First-principles data

[r²SCAN] Sc3Cu2Hg4 [No. 174]: shear modulus = 39 GPa, Young's modulus = 102 GPa
[vdW-DF3-opt2] zincblende AlP: volume = 20.6 Å³ per atom
[r²SCAN] Ti3Cu2 [No. 129]: volume = 14.8 Å³ per atom
[HSE06, on the structure from r2SCAN+U] Mn2VO5 [No. 62]: electronic permittivity = 5.14
[DD-RSH-CAM with spin-orbit coupling] KCuZrS3 [No. 63]: computed excess of the least direct gap over the band gap by DD-RSH-CAM = 0.04 eV
[r²SCAN] Mg2ZnSe2S (310) surface [No. 36]: surface energy = 0.50 J/m²
[r2SCAN+U with the gap of HSE06, with independent particles] wolframite-type MnMoO4: film's extinction coefficient k at 248 nm = 1.07, film's refractive index n at 248 nm = 2.54
[PBE0] HfZrO4 [No. 14]: formation energy = -3.59 eV per atom
[r2SCAN+U with the gap of HSE06, with independent particles] Ni2V4O9 [No. 1]: film's extinction coefficient k at 365 nm = 0.21, film's refractive index n at 365 nm = 2.26
[r2SCAN+rVV10] TlPb2Se3 [No. 164]: density = 8.36 g/cm³, energy above competing phases = 35 meV/atom, cohesive energy = 3.31 eV/atom, states at Fermi level = 0.51 per eV per atom
[r²SCAN] Th5As4Se [Immm]: shear modulus = 46 GPa, Young's modulus = 121 GPa
[r²SCAN] Mg3Ag2 [I4/mmm], (110) surface: surface energy = 0.90 J/m²
[Boltzmann equation in r2SCAN, with Nd's mass set to 40.1] Ca2NdTaO6 [Pc], temperature: 300, mass of: Nd, mass: 40.1: mean lattice thermal conductivity at 300 K by the Boltzmann equation in r2SCAN, with one element's mass changed = 2.17 W/(m K), lattice thermal conductivity in its best direction at 300 K by the Boltzmann equation in r2SCAN, with one element's mass changed = 2.31 W/(m K), lattice thermal conductivity in its worst direction at 300 K by the Boltzmann equation in r2SCAN, with one element's mass changed = 2.05 W/(m K), ratio of the best direction's lattice thermal conductivity to the worst's at 300 K by the Boltzmann equation in r2SCAN, with one element's mass changed = 1.13, mean lattice thermal conductivity with one isotope of each element at 300 K by the Boltzmann equation in r2SCAN, with one element's mass changed = 2.17 W/(m K), mean width of the phonons, as a share of their frequency, at 300 K by the Boltzmann equation in r2SCAN, with one element's mass changed = 4.64 %
[r²SCAN] SrErAl3SiO3N4 (10-10) surface [No. 186]: surface energy = 1.96 J/m²
[r2SCAN+rVV10] CeMg2Si2-type BaPd2As2: volume = 21.8 Å³ per atom
[Boltzmann equation in PBEsol] Ag2Ga2Te3S [No. 5], temperature: 300: mean lattice thermal conductivity at 300 K by the Boltzmann equation in PBEsol = 1.25 W/(m K), lattice thermal conductivity in its worst direction at 300 K by the Boltzmann equation in PBEsol = 1.06 W/(m K), ratio of the best direction's lattice thermal conductivity to the worst's at 300 K by the Boltzmann equation in PBEsol = 1.31, mean width of the phonons, as a share of their frequency, at 300 K by the Boltzmann equation in PBEsol = 3.32 %, share of the lattice thermal conductivity that is tunnelling between modes at 300 K by the Boltzmann equation in PBEsol = 5.85 %
[Meep, on r2SCAN] YGe2 [Cmcm]: contrast of the mask's dense lines = 92.0 %, mask's difference in best focus between two pitches = 10.8 nm
[r²SCAN] HgGaSbTe [No. 160]: formation energy = -0.21 eV per atom
[r2SCAN+DMFT at 600 K with J = 1.5 eV and a fixed double counting, paramagnetic, with an assumed rate for phonons] FeSi-type MnSi, j: 1.5, double counting: fixed, bands: r2scan, kelvin: 600: paramagnet's resistivity at 600 K by DMFT = 224 μΩ cm, paramagnet's Seebeck coefficient at 600 K by DMFT = 4 μV/K
[Meep, on r2SCAN] Fe3B2 [P4/mbm]: wire-grid extinction ratio at 248 nm = 28.4 dB, wire-grid transmittance at 248 nm = 45 %
[r2SCANh] Al2VO5 [No. 15]: computed band gap = 2.42 eV
[r²SCAN] CrAl7 [No. 225]: width of the hyperbolic range of photon energy = 0.00 eV, chroma C* = 4, lightness L* = 90, redness a* = -2, yellowness b* = 4, least plasma energy over polarisations = 6.70 eV
[r2SCAN+U] Cu3(AsO4)2 [No. 2]: magnetic moment = 0.00 μB per atom
[r²SCAN] δ-NiIn [Pm-3m]: mean linear thermal expansion at 300 K in the full quasi-harmonic approximation by r2SCAN = 20.7 10⁻⁶/K, share of the positive part of the expansion at 300 K that modes with a negative Grüneisen parameter cancel, by r2SCAN = 0.00 %, thermal stress on silicon for each kelvin (from the expansion by r2SCAN) = 2.91 MPa/K
[optB86b-vdW] Ta5B12 [No. 166], treated as non-magnetic: volume = 9.4 Å³ per atom
[a photodiode's simulation (drift-diffusion, with HSE06's gap and AMSET on r2SCAN's bands)] GeBrF [Pnma] (remark: for evenly absorbed light, since the calculation absorbs none): photodiode bandwidth = 0.30 GHz, saturation current density = 159.2 A/cm²
[r2SCAN+rVV10] K2Th2S5 [No. 64]: bulk modulus = 49 GPa
[r2SCAN+U] Mn3Cr2Si3O12 garnet: formation energy = -2.63 eV per atom
[r2SCAN+rVV10] K2SrAu4 [No. 166]: formation energy = -0.44 eV per atom
[r²SCAN] Pt13Ag3 [P-6m2]: formation energy = 0.03 eV per atom
[HSE] AcAs [Fm-3m]: computed band gap = 0.43 eV
[r2SCAN+rVV10] ZrW4O12 [No. 139]: formation energy = -2.42 eV per atom